DFT results

We ran DFT (PBEsol) on KBiHf2O6 (#99) and found that its formation energy is -2.7 eV/atom. When ZrCrN (#129) is calculated with PET-OMat-S (machine-learned potential), the formation energy is -1.1 eV/atom. When ZrSn3Te5Se3 (P1) is calculated with HSE06 hybrid DFT (remark: doubtful: it includes the strain energy of another functional's geometry), the formation energy is -0.4 eV/atom. When Li2BaCaSb2 (#164) is calculated with PET-OMat-S (machine-learned potential), the formation energy is -0.9 eV/atom. When K2PdO2 (#36) is calculated with SevenNet-0 (machine-learned potential), the formation energy is -1.0 eV/atom. We ran rVV10 on FrBiBr6 (#148) and found that its formation energy is -1.0 eV/atom. We ran HSE06 hybrid DFT on TaMoPt2 (Pmmm) (remark: doubtful: it includes the strain energy of another functional's geometry) and found that its formation energy is -0.6 eV/atom. We ran MS0 on Ti3S2Se4 (#156) (remark: doubtful: it includes the strain energy of another functional's geometry) and found that its formation energy is -1.3 eV/atom. We ran PET-OMat-S (machine-learned potential) on Cu3InAl2 (#123) and found that its formation energy is -0.1 eV/atom. We ran DFT (PBEsol) on Pb2CaSbBr2Cl (#123) and found that its formation energy is -1.0 eV/atom. We ran r²SCAN+D3(BJ) on MgVPO2F8 (#8) and found that its formation energy is -2.9 eV/atom. We ran PET-OMat-S (machine-learned potential) on Ga3BP4 (#38) and found that its formation energy is -0.3 eV/atom. When SnGeSe2 (#8) is calculated with DFT-LDA (remark: doubtful: it includes the strain energy of another functional's geometry), the formation energy is -0.3 eV/atom. We ran HSE06 hybrid DFT on TaNb3 (#10) (remark: doubtful: it includes the strain energy of another functional's geometry) and found that its formation energy is 0.0 eV/atom. When ScLaAl2Si2 (#164) is calculated with DFT (PBEsol), the formation energy is -0.6 eV/atom. When WHfMo2S8 (#187) is calculated with vdW-DF-cx, the formation energy is -1.2 eV/atom. When LiIrS2 (R-3m) is calculated with HSE06 hybrid DFT, the formation energy is -0.9 eV/atom. When RbIrS2 (#160) is calculated with PET-OMat-S (machine-learned potential), the formation energy is -0.7 eV/atom. We ran r2SCAN meta-GGA on TiRhCu2 (#139) and found that its formation energy is -0.4 eV/atom. We ran rVV10 on Hf2SSeTe2 (#156) and found that its formation energy is -1.1 eV/atom. When AgIr7 (#123) is calculated with SevenNet-0 (machine-learned potential), the formation energy is 0.1 eV/atom. We ran r²SCAN+SOC on Ru5Pt3 (#38) and found that its formation energy is 0.1 eV/atom. When In3GaTeSe2S (Pm) is calculated with r2SCAN meta-GGA, the formation energy is -0.6 eV/atom. We ran r2SCAN meta-GGA on K3NaN4I2 (#8) and found that its formation energy is -0.7 eV/atom. When BePbSn2Te4 (#10) is calculated with DFT (PBEsol), the formation energy is -0.1 eV/atom. We ran HSE06 hybrid DFT on Ba2IrCu (#160) and found that its formation energy is -0.2 eV/atom. When FrRbKNaOBr2 (Imm2) is calculated with r2SCAN meta-GGA, the formation energy is -1.7 eV/atom. When GeAs2S4 (#166) is calculated with r²SCAN+rVV10, the formation energy is -0.2 eV/atom. We ran rev-vdW-DF2 on Lu2IClBr4 (#1) and found that its formation energy is -2.1 eV/atom. As measured, ZnSe (F-43m) has a formation enthalpy of -0.846 eV/atom. When ZnSe (P63/mmc) is calculated with HSE06 hybrid DFT (remark: doubtful: it includes the strain energy of another functional's geometry), the formation energy is -0.5 eV/atom. We ran MACE-MPA-0 (machine-learned potential) on LaSc2NSe2 (#164) and found that its formation energy is -1.6 eV/atom. We ran DFT-LDA on Pt2B (#225) and found that its formation energy is -0.2 eV/atom.